According to vdW-DF3-opt1, C1 O1 Te1 [R3m, No. 160] has a bulk modulus of 8 GPa. According to PBEsol, intermetallic Ti₃Cu₄ [I4/mmm, No. 139] (+1.5% uniaxial strain along [110]) has a net magnetic moment of 0.04 μB per atom. At the HSE06 level, Al4 As3 Ga1 N2 [I-4m2, No. 119] shows a shear modulus (Hill average) of 58.53 GPa, a Young's modulus (Hill average) of 148.3 GPa, an elastic constant C11 of 201.4 GPa, an elastic constant C12 of 60.41 GPa, an elastic constant C13 of 80.51 GPa and an elastic constant C33 of 125.9 GPa. At the r2SCAN level, Cd4 Mn1 S4 Se1 [I-4, No. 82] (no spin) shows a lattice constant a of 9.184 Å, a lattice constant c of 5.774 Å, a density of 4.854 g/cm³ and a mean distance to the nearest neighbour of 2.396 Å. According to optB88-vdW, μ-Mo₆Co₇ has a calculated band gap of 0.00 eV. At the HSE06 level, P4 Se8 Si1 [F-43m, No. 216] (on the lattice of V4SiSe8) shows a calculated band gap of 0.73 eV. At the PET-OMAD-S (machine-learned potential) level, intermetallic MoPd [Pmma, No. 51] (+1.5% biaxial strain in the (100) plane) shows a volume of 15.0 Å³ per atom. According to PBEsol, C₁₂H₃₀I₄N₂ [C2/m, No. 12] has a lowest optical phonon at the zone centre (negative if imaginary) of 27.22 cm⁻¹, a mean electronic relative permittivity of 3.397 and a long-wavelength refractive index (mean over directions) of 1.843. According to PBEsol, the sodium manganese arsenide NaMnAs [P4/nmm, No. 129] (at 4.5 GPa) has a lattice constant a of 3.732 Å, a lattice constant c of 6.976 Å, a density of 5.224 g/cm³, a mean distance to the nearest neighbour of 2.527 Å and a mean distance from the Na site to its 8 nearest neighbours of 2.970 Å. Experiment gives NaMnAs (Cu2Sb type, P4/nmm) at ambient pressure a density of 4.09 g/cm³ (measured density). According to r2SCAN, Ag1 C2 N3 [Cmcm, No. 63] (+2% uniaxial strain along [001], other dimensions held) has a mean electron effective mass of 0.44 electron masses. According to r2SCAN, Mg4 S4 Se1 Zn1 [R3m, No. 160] has a volume of 22.6 Å³ per atom. According to SCAN, the platinum oxide PtO [P6₃mc, No. 186] (remark: doubtful: it includes the strain energy of another functional's geometry) has an energy relative to the P42/m structure of 479.8 meV/atom. According to HSE06+BSE, the cesium scandium manganese chloride CsScMnCl₆ [P312, No. 149] has a binding energy of the lowest direct exciton of 1.688 eV, an energy of the lowest bright exciton of 3.346 eV and a refractive index at 589 nm with excitons of 1.731. According to HSE06, Al3 C1 N1 P2 Si1 [P1, No. 1] has a density of 2.779 g/cm³, a mean distance to the nearest neighbour of 2.015 Å, a lattice constant a of 6.648 Å, a lattice constant b of 6.707 Å and a lattice constant c of 6.891 Å. At the evGW0@r2SCAN level, C4 Hf1 Si3 [Amm2, No. 38] (Pm order) shows an onset of strong absorption (10 per μm) of 3.246 eV, a reflectance at 589 nm of 26.88 %, a refractive index at 589 nm of 3.153, an extinction coefficient at 589 nm of 0.001, a refractive index at 193 nm of 2.757 and an extinction coefficient at 193 nm of 1.929. At the r2SCAN level, the calcium tin telluride Ca₄SnTe₅ [I4/mmm, No. 139] (at 1.5 GPa) shows a mean electron effective mass of 0.14 electron masses. At the PBEsol level, intermetallic Sc₄RuCo [I422, No. 97] (at 6 GPa) shows a density of states within about 0.2 eV of the Fermi level of 1.010 states/eV per atom. At the WC level, As3 Bi3 Nb4 Ta2 [Cm, No. 8] (remark: doubtful: it includes the strain energy of another functional's geometry) shows a formation energy of -0.08 eV per atom. At the MS0 level, the magnesium beryllium zinc telluride Mg₂BeZn₂Te₅ [I-4m2, No. 119] (-2.4% uniaxial strain along [110]) shows an energy relative to the unstrained cell of 1.816 meV/atom and a uniaxial stress, positive in tension of -0.957 GPa. According to r2SCAN, the lithium uranium oxide Li₃UO₄ [P2/c, No. 13] (remark: doubtful: it includes the strain energy of another functional's geometry) has a formation energy of -2.84 eV per atom. At the BLYP level, 15R-SiC (+1.5% shear strain between [11-20] and [1-100]) shows a hole mass (harmonic mean over directions) of 0.737 m_e. In the lab, unstrained SiC (6H, P63mc) shows a hole mass of 1 m_e. According to HSE06, the cesium potassium rhodium oxide CsK₂RhO₂ [I4/mmm, No. 139] (+3% biaxial strain in the (001) plane) has a net magnetic moment of 0.33 μB per atom. According to RS-DDH, B2 Ba1 Ga2 O7 [Cmcm, No. 63] has a calculated band gap of 7.31 eV. According to TM, As3 Ga2 In3 Sb2 [Imm2, No. 44] (+3% uniaxial strain along [010]) has a volume of 28.4 Å³ per atom.